Computed values

| Compound | System | Method | Remark | Result |
|---|---|---|---|---|
| SiO₂ (amorphous, surface OH: 4.1 nm⁻²) | band of the C-C stretch of CH3 bonded to C (mixed with the rock of CH3 bonded to C; the higher in wavenumber of 2 such; 2 modes per cell) at the reacting site after the step O-H* + SiMe3(NEt2) → O-SiMe2(NEt2)* + CH4, 1.5 nm² cell | rev-vdW-DF2 | not checked against measurements; one small patch, and a learned potential made the glass; the product may have lower forms | IR intensity per cell with the field normal to the surface 3.9 km/mol |
| (110)-oriented silicon with hydrogen surface termination outside the reaction site | band of the antisymmetric deformation of GeH3 bonded to Si (4 modes per cell) at the reacting site after the step Ge2H6(g) → GeH3* + GeH3* (at two top atoms that face each other across a trough (bare Si and bare Si)), 1.3 nm² cell | DFT-PBEsol | not checked against measurements; the product may have lower forms; rough, from few k-points | in-plane IR intensity per cell (x + y) 220 km/mol |